Q: What does RPBE give for phosphorus diffusion along the Σ11 (113)[1-10] symmetric tilt grain boundary in face-centered cubic rhodium (remark: the same calculation in r2SCAN missed its lab check)?
A: The substitutional P energy relative to the most stable P site there is 0.21 eV, the excess energy of the P_Rh–V_Rh defect complex over the most favorable P state there is 1.19 eV and the excess energy of interstitial or interstitialcy P over the most favorable P state there is 0.00 eV.

Task: estimate the PBEsol result for phosphorus diffusion along the Σ5 (210)[001] symmetric tilt grain boundary in fcc iridium (remark: the same calculation in r2SCAN missed its lab check).
Answer: substitutional P energy relative to the most stable P site there 0.00 eV, excess energy of the P_Ir–V_Ir defect complex over the most favorable P state there 1.05 eV and excess energy of interstitial or interstitialcy P over the most favorable P state there 0.33 eV

Q: What does r²SCAN give for P diffusion along the coincidence interface of Ru(0001) with N-terminated TiN(111) (matched at 16:13 surface cells, rotated by 13.9°, TiN strained by 0.3% and 0.3%) (remark: this method missed its lab check; an idealized interface)?
A: The substitutional P energy relative to the most stable P site there is 0.00 eV, the excess energy of the P_Ru–V_Ru defect complex over the most favorable P state there is 0.64 eV and the excess energy of interstitial or interstitialcy P over the most favorable P state there is 1.57 eV.